DFT-r2SCAN gives NpPuO₄ [P4/mmm, tetragonal] (metal: Li) a Li capacity of the first reduction step of 20 mAh/g.